According to r²SCAN, hexagonal As2Dy2Ni (space group P63/mmc) (remark: 4f moments left out) has a magnetic moment of 0.0 μB per atom.

According to r2SCAN+rVV10, KSnBr3 (space group R3c) has a bulk modulus of elasticity of 12 GPa, a shear modulus of 2 GPa and a Young's modulus E of 6 GPa.

According to HSE06+D3, orthorhombic SnS (tin(II) sulfide) (space group Pmn21) has a formation energy from the elements of -0.5 eV per atom. Experiment gives SnS (Pnma) a formation enthalpy of -100 kJ/mol (298 K).

According to G0W0@r2SCAN, tetragonal SiS2 (space group I-42d) (start: r²SCAN) has a minimum direct band gap Eg (G0W0 on r2SCAN) of 4.58 eV and an offset of the smallest direct gap above the band gap in G0W0 starting from r2SCAN of 0.09 eV.

According to r2SCAN+rVV10, monoclinic RbSnCl3 (rubidium tin trichloride) (space group P21/c) has a magnetic moment of 0.0 μB per atom.

At the r²SCAN level, K2SnF6 (space group P31c) shows a largest squared coupling factor of the thickness-shear mode of 1.1 %.

According to HSE06, orthorhombic K2Pd3S4 (space group Fddd) has a computed band-gap energy of 2.2 eV.

According to PBEsol, monoclinic SnPO3F (tin(II) monofluorophosphate) (space group Cc) has a ρ_calc of 3.28 g/cm³.

At the r2SCAN+rVV10 level, tetragonal I4Li2Mg (space group I-42m) shows a computed band-gap energy of 4.5 eV.

According to r2SCAN, harmonic, tetragonal GeLi2PbS4 (space group P4122) has a lowest zone-center optical phonon frequency from r2SCAN (imaginary modes shown as negative) of 40 1/cm, a highest Γ-point phonon frequency without LO-TO splitting (r2SCAN) of 321 1/cm, a r2SCAN frequency of the softest cell-doubling mode (imaginary shown as negative) of 15 1/cm, a largest-magnitude imaginary frequency in the r2SCAN phonon spectrum (shown as negative, 0 if none) of 0 1/cm, a r²SCAN maximum phonon frequency ω_max of 338 1/cm and an average phonon frequency ⟨ω⟩ calculated with r2SCAN of 181 1/cm.

According to DD-r2SCANH with spin-orbit coupling, vacancy-ordered double perovskite Cs2HfBr6 (space group Fm-3m) has a difference between the lowest direct and fundamental band gaps (E_dir − Eg) in DD-r2SCANH of 0.00 eV.

According to r²SCAN, tetragonal CuGaIn2Tl (space group P4/nmm) (spin polarization neglected) has a ρ_calc of 8.19 g/cm³, a cohesive energy (E_coh) of 2.73 eV per atom and an electronic DOS g(EF) of 0.354 per eV per atom.

At the DD-r2SCANH with spin-orbit coupling level, orthorhombic AuI2K5O2 (space group Pbam) shows a computed band-gap energy of 4.9 eV.

According to r²SCAN, cubic HoPd2Sn (space group Fm-3m) has a ρ_calc of 10.85 g/cm³, an E_hull (compound itself excluded from the hull) of 11 meV/atom and an electronic DOS g(EF) of 0.45 per eV per atom.

According to DD-r2SCANH with spin-orbit coupling, cubic gallium(III) arsenide has a difference between the lowest direct and fundamental band gaps (E_dir − Eg) in DD-r2SCANH of 0.00 eV.

According to HSE06, CaGa2N2 (space group P63/mmc) has a computed band-gap energy of 2.4 eV.